Relaxed structures from a DFT study of Te on Se's site at the I2 stacking fault on (0001) in CdSe (P63mc)

They can include metastable forms, forms that only their symmetry keeps from distorting, and reference structures, such as a clean host or a free molecule. Many lattices were held, and may come from another functional. Learned potentials proposed many of the starting structures, and made any amorphous part.

A periodic cell with the fault and a point defect at one site (96 Cd, 95 Se and 1 Te atoms), relaxed in r2SCAN:
192
Lattice="13.0401 -7.5287 0 0 15.0574 0 -2.1733 -1.2548 28.355" pbc="T T T"
Cd 10.877 -3.773 0.008
Cd 8.72 -0.014 0.009
Cd 13.035 0.029 0.009
Cd 10.841 3.745 0.01
Cd 6.506 3.756 0.009
Cd 8.664 7.515 0.01
Cd 4.348 7.558 0.009
Cd 2.171 11.306 0.008
Cd 6.543 11.274 0.009
Cd 4.456 -0.065 0.05
Cd 2.172 3.892 0.05
Cd 12.927 7.464 0.05
Se 6.523 -3.768 2.673
Se 10.87 -3.767 2.672
Se -0.025 -0.013 2.706
Se 4.368 -0.013 2.705
Se 8.697 -0.003 2.674
Se 2.172 3.791 2.706
Se 6.514 3.762 2.674
Se 10.859 3.761 2.673
Se -0.003 7.536 2.673
Se 4.345 7.536 2.674
Se 8.685 7.526 2.674
Se 2.171 11.299 2.673
Cd 2.171 1.255 3.515
Cd 10.848 -6.27 3.572
Cd 4.35 -2.525 3.572
Cd 8.696 -2.513 3.553
Cd 6.535 1.259 3.572
Cd 10.865 1.255 3.562
Cd -0.013 5.032 3.571
Cd 4.356 5.033 3.572
Cd 8.687 5.017 3.554
Cd 2.171 8.79 3.553
Cd 6.518 8.784 3.562
Cd -0.007 12.532 3.572
Se 10.858 -6.269 6.231
Se 4.346 -2.515 6.23
Se 8.691 -2.508 6.217
Se 2.17 1.256 6.19
Se 6.524 1.259 6.231
Se 10.865 1.257 6.224
Se -0.008 5.025 6.23
Se 4.35 5.024 6.231
Se 8.692 5.021 6.217
Se 2.171 8.785 6.217
Se 6.518 8.786 6.224
Se -0.003 12.542 6.231
Cd 6.523 -3.764 7.107
Cd 10.86 -3.76 7.108
Cd 0.003 0.004 7.081
Cd 4.338 0.005 7.082
Cd 8.695 -0.003 7.103
Cd 2.171 3.759 7.081
Cd 6.523 3.769 7.108
Cd 10.859 3.765 7.106
Cd 0 7.535 7.106
Cd 4.343 7.536 7.103
Cd 8.687 7.527 7.106
Cd 2.172 11.289 7.108
Se 0.002 0.003 9.747
Se 4.344 0.003 9.747
Se 2.173 3.764 9.747
Se 6.522 -3.762 9.767
Se 10.867 -3.762 9.767
Se 8.695 0 9.763
Se 6.521 3.768 9.768
Se 10.864 3.767 9.766
Se 0.001 7.533 9.767
Se 4.345 7.534 9.763
Se 8.692 7.529 9.766
Se 2.173 11.296 9.767
Cd 10.871 -6.275 10.63
Cd 4.347 -2.502 10.632
Cd 8.695 -2.507 10.642
Cd 2.173 1.257 10.627
Cd 6.517 1.253 10.627
Cd 10.866 1.257 10.639
Cd 0.005 5.02 10.632
Cd 4.341 5.021 10.627
Cd 8.693 5.022 10.646
Cd 2.173 8.788 10.642
Cd 6.52 8.785 10.639
Cd -0.001 12.556 10.63
Se 10.871 -6.274 13.291
Se 4.349 -2.505 13.294
Se 8.698 -2.508 13.3
Se 2.174 1.256 13.288
Se 6.521 1.254 13.288
Se 10.868 1.257 13.298
Se 0.004 5.02 13.293
Se 4.346 5.021 13.288
Se 8.695 5.021 13.304
Se 2.177 8.787 13.3
Se 6.522 8.784 13.298
Se 0.001 12.553 13.292
Cd 8.698 -5.02 14.167
Cd 2.175 -1.251 14.171
Cd 6.523 -1.253 14.172
Cd 10.873 -1.253 14.172
Cd 0.003 2.511 14.17
Cd 4.348 2.511 14.161
Cd 8.691 2.508 14.171
Cd 2.176 6.276 14.172
Cd 6.517 6.274 14.171
Cd 10.87 6.277 14.176
Cd 0.002 10.044 14.167
Cd 4.351 10.044 14.172
Se 8.695 -5.02 16.827
Se 2.176 -1.254 16.832
Se 6.526 -1.256 16.832
Se 10.871 -1.252 16.832
Se 0.003 2.51 16.832
Se 4.351 2.51 16.822
Se 8.691 2.506 16.832
Se 2.176 6.277 16.832
Se 6.517 6.272 16.832
Se 10.869 6.274 16.836
Se 0.002 10.038 16.827
Se 4.352 10.038 16.832
Cd 6.525 -3.765 17.715
Cd 10.867 -3.763 17.705
Cd 0.003 0.001 17.717
Cd 4.353 0.002 17.704
Cd 8.697 -0.001 17.718
Cd 2.18 3.766 17.704
Cd 6.52 3.763 17.715
Cd 10.867 3.76 17.705
Cd 0.003 7.531 17.715
Cd 4.348 7.53 17.718
Cd 8.69 7.529 17.705
Cd 2.176 11.29 17.705
Se 6.525 -3.766 20.378
Se 10.86 -3.76 20.367
Se 0.002 -0.001 20.379
Se 4.359 0.004 20.366
Se 8.696 -0.001 20.38
Se 2.186 3.769 20.366
Se 6.52 3.762 20.378
Se 10.868 3.752 20.368
Se 0.003 7.53 20.378
Se 4.349 7.528 20.38
Se 8.685 7.533 20.367
Se 2.175 11.282 20.367
Cd 2.19 -1.263 21.226
Cd 0.003 2.525 21.226
Cd 10.855 6.265 21.226
Cd 8.697 -5.02 21.264
Cd 6.523 -1.258 21.258
Cd 10.871 -1.254 21.257
Cd 4.348 2.508 21.264
Cd 8.693 2.509 21.259
Cd 2.174 6.274 21.258
Cd 6.521 6.27 21.258
Cd 0.002 10.039 21.264
Cd 4.351 10.038 21.257
Se 8.7 -5.024 23.928
Se 2.198 -1.27 23.885
Se 6.522 -1.261 23.922
Se 10.871 -1.252 23.921
Se 0.001 2.536 23.885
Se 4.342 2.505 23.928
Se 8.688 2.509 23.922
Se 2.17 6.276 23.922
Se 6.518 6.267 23.922
Se 10.843 6.259 23.885
Se 0.001 10.044 23.928
Se 4.353 10.039 23.921
Cd 0 -0.002 24.663
Cd 6.526 -3.769 24.811
Cd 10.871 -3.762 24.806
Cd 4.348 -0.006 24.806
Cd 8.694 -0.002 24.795
Cd 2.171 3.766 24.807
Cd 6.516 3.76 24.812
Cd 10.862 3.764 24.806
Cd 0 7.534 24.811
Cd 4.347 7.528 24.794
Cd 8.692 7.522 24.806
Cd 2.18 11.293 24.806
Se 6.53 -3.772 27.476
Se 10.846 -3.726 27.472
Te -0.002 -0.001 27.469
Se 4.389 -0.004 27.472
Se 8.692 -0.001 27.46
Se 10.84 3.727 27.472
Se 2.191 3.802 27.472
Se 6.507 3.756 27.478
Se -0.002 7.541 27.477
Se 4.345 7.527 27.46
Se 8.648 7.524 27.472
Se 2.196 11.256 27.472
